First-principles data

splitting of SiH3OC(CH3)(CHC(CH3)(O))* on Ir(111) into co-product adsorbates acetylacetonate (acac*) and SiH3*, acac: acetylacetonate; RPBE//rev-vdW-DF2 (remark: a lower, chelated state may have been missed; the path may rise further; the barrier may be far too high, as the path may not begin at the reactant's lowest pose; it probably has a faster way to split; only an estimate, as no saddle converged; further bonds break past the saddle; the reactant is unbound in this method, so this means little; the top lies below the separated reactants or products); activation barrier from the adsorbed reactant: -0.33 eV
gaseous Nb(NMe2), name: (dimethylamido)niobium; binary-encounter-Bethe (BEB) theory on Hartree-Fock orbitals with an ωB97M-V threshold (remark: not checked against measurements; Hartree-Fock's electronic state may differ from DFT's); electron-impact ionization rate coefficient (Maxwellian electrons, kT = 2 eV): 2.1e-15 m³/s; electron-impact ionization rate coefficient (Maxwellian electrons, kT = 3 eV): 9.1e-15 m³/s; electron-impact ionization rate coefficient (Maxwellian electrons, kT = 5 eV): 3.6e-14 m³/s; electron-impact ionization rate coefficient (Maxwellian electrons, kT = 10 eV): 1.3e-13 m³/s
La in place of Hf at the 180° domain wall on (100) in polar orthorhombic (Pca21) HfO2, with the tetragonal pattern reversed and the polar layers in register, charge -1, defect at (0, 0, 0) of the non-polar parent's cell, one defect per 51 Å² of wall, wall moving with oxygen crossing the cation plane; r²SCAN+rVV10 (remark: not checked against measurements); barrier for the same area of wall without the defect: 0.097 eV
SiO2 on Si(110), Si atom (bonded to 3 O at 1.61 to 1.64 Å and 1 Si at 2.38 Å; 1.1 Å from the defect's centre; 4.1 Å into the amorphous SiO2 from the interface) at an O vacancy (charge 0; 4.7 Å into the amorphous SiO2 from the interface) in a stack; HSE06 (remark: one small model of the interface); intrinsic-atomic-orbital (IAO) charge of Si (ground state): 1.40 e
gaseous BMe2(OEt), name: ethoxydimethylborane; ωB97X-D3(BJ); zero-point energy: 4.071 eV
isolated neutral Co–Ni diatomic system, state: lowest found, energy reference: free atoms; scalar-relativistic Hartree-Fock (remark: not checked against measurements); interaction energy (1.2 Å apart): 33.70 eV; interaction energy (1.3 Å apart): 22.98 eV; interaction energy (1.4 Å apart): 15.87 eV; interaction energy (1.5 Å apart): 11.35 eV; interaction energy (1.6 Å apart): 8.372 eV; interaction energy (1.8 Å apart): 4.597 eV
gaseous tetrakis(trifluorophosphine)platinum (Pt(PF3)4), Pt atom (bonded to 4 P), molecule in vacuo; PBEsol ΔSCF on r²SCAN+rVV10 geometries (remark: its lab check passed, but lacked some of these elements; its calibration, in a metal, may not carry over; less sure for a transition metal in a compound); core-level Pt 4f7/2 binding energy (from the vacuum level, calibrated to one measured line): 80.27 eV
gaseous GeBr4⁻, doublet, anion of: germanium tetrabromide; ωB97X-D3(BJ); shortest Ge-Br distance (center to ligand): 2.379 Å; longest Ge-Br distance (center to ligand): 2.509 Å; smallest Br-Ge-Br angle: 102 degrees; largest Br-Ge-Br angle: 138 degrees